Formula  Space group  System  Theory  Result
P8 Th7  Fm-3m  -  DFT-r2SCAN  solar absorptivity of a planar surface 63 %; negative of the ratio of the real to the imaginary part of the permittivity at 633 nm 0.00; reflectivity at 633 nm 29 %; light transmittance τ_v of a layer of thickness 10 nm under daylight illumination 50 %; difference in reflectivity between polarization directions at a wavelength of 633 nm 0 points; ω_p,mid/ω_p,max (principal values) 1
ThCo2Ir3  P6/mmm  -  DFT-r2SCAN  V/N 16.3 Å^3/atom
Mo3 Na1 O10 Rb1  Pnma  -  DFT-r2SCAN  D_calc 4.12 g/cm³; energy relative to competing phases 4 meV/atom; E_coh 5.33 eV per atom
Bi3 I3 O2 S1  P4mm  -  r²SCAN+rVV10  net spin moment 0.00 μ_B/atom
KLi2LaF6  P4/mmm  -  DD-r²SCANH with spin-orbit coupling  theoretical band gap 11.18 eV
As7 Cl2 Ga9 S2  Imm2  temperature: 300, bands: hse06, carriers: electrons, doping: 19  phonons at Γ and the response to a field (r²SCAN+rVV10)  AMSET input static dielectric constant ε_0 10.2; effective polar-optical-phonon (POP) energy 26 meV
As2Te2Se  R-3m  -  DFT-r2SCAN  effective hole mass m_h* along the direction of largest mass 0.29 m0; splitting between the top two valence bands at the VBM 0.94 eV; minimum energy separation to the next conduction band for states near the CBM 0.21 eV; smallest separation ΔE_min to the next band for near-edge hole states 0.40 eV; r2SCAN hole effective mass averaged in the layer plane 0.29 m0
Ba2H2S  P-3m1  -  DFT-r2SCAN  theoretical direct band gap 2.80 eV
Ag2 H1 Na1 S2  P3m1  start: r²SCAN  GW (G₀W₀@r²SCAN)  theoretical band gap 1.47 eV
LiScF4  I41/a  temperature: 300  Boltzmann equation in PET-MAD (on a structure that the potential relaxed and DFT didn't)  MLIP-BTE mean free path Λ_50 at 50% thermal conductivity accumulation at 300 K 10.9 nm
Ni1 Pt1 Te2  R3m  -  r²SCAN+rVV10  D_calc 9.42 g/cm³; energy relative to competing phases 133 meV/atom; E_coh 4.20 eV per atom; density of states at the Fermi energy 0.59 per eV per atom
potassium diiodoargentate  Cmc21  -  r²SCAN+rVV10  orientation-averaged dn/dp 44.78 10⁻³ per GPa; stress-optical constant C_max 42.39 per TPa; maximum acousto-optical figure of merit n⁶p²/(ρv³) for longitudinal sound waves 76.2 10⁻¹⁵ s³/kg; Brillouin figure (n⁷p²/ρv)_max 801 10⁻⁹ m² s/kg
VMo3C4  R3m  -  DFT-r2SCAN  D_calc 8.00 g/cm³; energy relative to competing phases 35 meV/atom; E_coh 6.74 eV per atom; density of states at the Fermi energy 0.29 per eV per atom
Bi1 Cd1 H1 Sr1  P-3m1  -  DFT-r2SCAN  net spin moment 0.00 μ_B/atom
HgO  F-43m  -  PBE with spin-orbit coupling  GGA-PBE inversion energy Δ_inv (negative for inverted band order) -2.03 eV
Hg1 I5 La1  Pm  -  r²SCAN+rVV10  electron effective mass for density of states calculations 0.59 m0; smallest principal value of the conduction-band effective mass tensor 0.30 m0; largest principal value of the conduction-band effective mass tensor 1.00 m0; CB to CB+1 separation ΔE at the CBM k-point 0.80 eV; hole density-of-states effective mass 1.54 m0; hole effective mass in the lightest direction 0.32 m0
Nb3 S5 Sc1  P3m1  -  DFT-r2SCAN  formation enthalpy -1.29 eV per atom
Au1 Na2 Sb1  Cmcm  -  DFT-HSE06  theoretical direct band gap 0.72 eV
Au1 Rb1 Te1  Pmma  -  r²SCAN+rVV10, averaged at 300 K  direction-averaged hole mass 0.62 m0
As1 Ba1 Ir1  P213  -  DFT-r2SCAN  electrical resistivity due to phonon scattering at 300 K in the direction of highest conductivity, calculated with r²SCAN 53.36 uOhm cm; maximum-to-minimum directional resistivity ratio from the r²SCAN functional 1; phonon-limited resistivity at 77 K from the Ziman formula (r2SCAN) 9.59 uOhm cm; r2SCAN phonon-limited TCR at 300 K 0.355 % per K; τ_Drude (300 K, r2SCAN) 16.3 fs; plasma energy ħω_p (r2SCAN) 2.37 eV
KNa2Ni2N2  Cmmm  -  r²SCAN+rVV10  V/N 17.2 Å^3/atom
Ba2 F8 Lu1 Na1  Cm  -  DFT-r2SCAN  V/N 17.5 Å^3/atom
Nd2 Sb1 Te1  P4/mmm  -  PBEsol, Reuss's bound at 300 K  B_R (300 K, PBEsol) 62 GPa
Ba1 La3 O2  R-3m  -  DFT-r2SCAN  net spin moment 0.00 μ_B/atom
K4OBr2  C2/m  -  DFT-HSE06  theoretical band gap 2.80 eV
Bi1 Br2 I1  Pnma  -  r²SCAN+D3  electron band mass 0.67 m0
YP12I3  P-1  -  r²SCAN+rVV10  V/N 25.6 Å^3/atom
double perovskite Cs2AgAsCl6  -  -  HSE06+D3  theoretical direct band gap 3.25 eV; D_calc 3.98 g/cm³; energy relative to competing phases 8 meV/atom
Cd3 La1 Se5 Tl1  P3m1  -  DFT-r2SCAN  ε_∞ (r2SCAN) 6.77
Ca3 K9 Rh4 Si4  Fmmm  -  DFT-r2SCAN  D_calc 1.75 g/cm³; energy relative to competing phases 33 meV/atom; E_coh 3.22 eV per atom; density of states at the Fermi energy 0.52 per eV per atom
sodium peroxide  Cmce  -  r²SCAN+rVV10  wavenumber of the lowest optical phonon at the Γ point 138 cm^-1; maximum zone-center phonon frequency with LO-TO splitting 863 cm^-1
Ga2 P4 Zn1  P21/c  -  DFT-r2SCAN  theoretical direct band gap 0.73 eV